Simulation summary

LAK on r2SCAN geometries predicts that an O atom (bonded to 1 Ga and 2 Zn at 1.82 to 1.90 Å) in low-density amorphous structure of InGaZnO₄ at 5.53 grams per cubic centimetre (defect-free, melt-quenched sample 6) (remark: such values missed their lab check; a learned potential made the glass) has a ¹⁷O C_Q of 3.72 MHz.
r2SCAN gives an interstitial N atom at the Ru(0001)/CoSi₂(111) coincidence interface with Si termination on the CoSi₂ side (solute coverage 1 atom per 0.86 nm², 7:13 coincidence cell, 5.2° rotation, Ru strained 2% and 2%) (remark: this method missed its lab check; an idealized interface, with no sites tried inside the Ru; the conductor would break within itself first) a solute-induced change in the work of separation per solute atom in the Rice-Wang model, solute on the Ru side after fracture (negative = embrittling) of -2.08 eV and a ΔW_sep (solute on the Ru fracture surface) of -0.39 J m-2.
harmonic transition-state theory on RPBE//rev-vdW-DF2 predicts that the reaction Ru(Me-amd)(CO)* → Ru(Me-amd)* + CO* on Ru(10-11) (Me-amd: N,N'-dimethylacetamidinate) (remark: close to its periodic image, so may depend on the cell's size) has a log10 k_f(200 °C) in s⁻¹ of 9.8, a log10 k_f(300 °C) in s⁻¹ of 10.4 and a log10 k_f(400 °C) in s⁻¹ of 10.9.
rev-vdW-DF2 gives the reaction Mo(CO)6* → Mo(CO)5* + CO* on Mo(110) (remark: this method puts whole depositions too far uphill) a ΔE_r (each adsorbed species calculated separately) of -1.20 eV.
PBEsol (partly with r2SCAN force constants) + T-matrix and Boltzmann transport gives Au on C's site in C [Fd-3m] (neutral, 3 unpaired electrons) (remark: the same calculation in r2SCAN missed its lab check; leaves out scattering by the defect's spin or reorientation; from a small supercell, whose images affect the defect strongly) a lattice thermal conductivity at 300 K for a defect concentration of 1 × 10¹⁷ cm⁻³ of 2280 W m-1 K-1, a phononic thermal conductivity at 300 K with 1 × 10¹⁸ defects per cubic centimeter of 2130 W m-1 K-1, a κ_L at 300 K with 1 × 10¹⁹ defects/cm³ of 1450 W m-1 K-1 and a κ_L at 300 K with 1 × 10²⁰ defects/cm³ of 458 W m-1 K-1.
r2SCAN-D4/SMD//B3LYP-D4 gives aqueous-phase Hf–O bond scission via O-attack of NH₂OH on the HfO₂ model cluster Hf(OH)₃-OHf(OH)₃ (extra explicit waters: 3, etchant: 1 M, path: new group binds to the metal first) (remark: this method missed its lab check; includes the metal's uptake of water; the metal may hold too few waters; forms with a further bridge, which can be much lower, were left out) a free energy of the product complex with respect to the isolated reactants at 25 °C of -67.4 kJ/mol.
ωB97M-V/SMD//B3LYP-D4 with no outer waters gives [CeF₄(H₂O)₂]- (solvent: water) (distorted octahedral geometry, doublet spin state) an energy of the highest occupied molecular orbital of -7.741 eV, a LUMO energy (may be a diffuse state) of 0.492 eV, a solvation energy ΔE_solv in implicit solvent of -316.4 kJ/mol and a dipole moment about the center of mass of 9.04 D.
r2SCAN-D4//ωB97X-D3(BJ) predicts that the gas-phase dissociative ionization e⁻ + BF(NH2)2 → B(NH2)2 + F⁺ + 2 e⁻ (remark: not checked against measurements) has a thermochemical reaction threshold ΔE(0 K) of 24.55 eV.